Simulation summary

According to PET-OMAD-S (machine-learned potential), Na_{Ca} in intermetallic Ca4AlSn3 in C2/c (1 in every 16 substituted) has a ΔE_sub of 0.94 eV.